GGA-PBEsol gives GaSe2 in P1 a mean electron effective mass of 0.15 electron masses.

Experimentally, SnSe2 (P-3m1) has an electron mass of 0.4 m_e (single crystal, effective mass, n-type, uncertainty 0.2). rev-vdW-DF2 predicts that 1T-SnSe2 (-0.75% (10-10) biaxial strain) (remark: doubtful: the gap is so narrow that the bands may be inverted) has a mean electron effective mass of 0.25 electron masses.